Calculated properties

shandite (Ni₃Pb₂S₂)
functional: r²SCAN
volumetric mass density: 8.69 g/cc
formation energy with respect to competing phases: 7 meV atom⁻¹
density of states at the Fermi level: 0.46 per eV per atom
experiment: density 8.867 g/cm³ (shandite, β, 298 K, X-ray density)

TiTa2Tl in P4/nmm
functional: r²SCAN
maximum local magnetic moment: 0.79 Bohr magnetons
net magnetization: 0.00 T
abs(P(E_F)): 0.00 %
energy by which FM order is favored over the best competing order: -18.6 meV per magnetic atom

Na₂Li₂Cu₆Mg₂As₄S₁₃ in I222, (211) surface
functional: r²SCAN
remark: may be polar
specific surface energy: 0.44 J/m²

Y₃Sc₂Ga₃O₁₂ in P31m
functional: r²SCAN
shear modulus G: 81 GPa
elastic modulus: 210 GPa
experiment: Y3Sc2Ga3O12 (garnet, Ia-3d): Young's modulus 218 GPa (single crystal, Nd,Cr-doped laser crystal)